HSE06+D3 predicts that InTlSe2 (I4/mcm) has a magnetic moment per atom of 0.00 μB per atom.

DFT (PBEsol) predicts that Sn2Nb5Sc (P-4m2) has a magnetic moment per atom of 0.00 μB per atom.

r²SCAN+U predicts that Ni3Mg2O5 (P21/m) has a magnetic moment per atom of 0.00 μB per atom.

DFT (PBEsol) predicts that Ba2AgN (Cmcm) has a magnetic moment per atom of 0.00 μB per atom.

DFT (PBEsol) gives Cu3Al (I4/mmm) a magnetic moment per atom of 0.00 μB per atom.

DFT (r2SCAN) gives LiPa2Ru4Sn (P4/mmm) a magnetic moment per atom of 0.00 μB per atom.

r²SCAN+rVV10 gives Cs4TeI2 (Cmmm) a magnetic moment per atom of 0.00 μB per atom.

PBE0 gives Hf4Cr3K2Si3O24 (C2) a magnetic moment per atom of 0.00 μB per atom.

DFT (r2SCAN) predicts that LaC2 (Immm) has a magnetic moment per atom of 0.00 μB per atom.

DFT (r2SCAN) gives Al2Zr5B8 (P-6m2) a magnetic moment per atom of 0.00 μB per atom.

r²SCAN+rVV10 gives Ge(TeO3)2 (P21/c) a magnetic moment per atom of 0.00 μB per atom.

r²SCAN+rVV10 gives 2H-WTe2 a magnetic moment per atom of 0.00 μB per atom.

hybrid DFT (HSE06) predicts that BN (P63/mmc) has a magnetic moment per atom of 0.00 μB per atom.

r²SCAN+rVV10 gives RhNi3NaCs2Te6 (R-3m) a magnetic moment per atom of 0.00 μB per atom.

r²SCAN+rVV10 predicts that AgPdMgLiSb2 (Pmm2) has a magnetic moment per atom of 0.00 μB per atom.

hybrid DFT (HSE06) predicts that RuC (F-43m) has a magnetic moment per atom of 0.00 μB per atom.